First-principles data

Formula; Symmetry; System; Theory; Remark; Vacuum work function [eV]
Eu1 Sn2 Zn2 (100) surface; P4/nmm; film thickness 9.1 Å; HISS; doubtful; 4.08
güggenite (MgCu2O3); -; (010) face, film thickness 4.7 Å; LDA+U; -; 6.20
tungsten diboride (WB2); R-3m; (11-20) face, film thickness 11.7 Å; DFT (PBEsol); -; 4.50
HfMoGe; Pnma; (001) surface, 12.4 Å film; hybrid DFT (HSE06); -; 4.40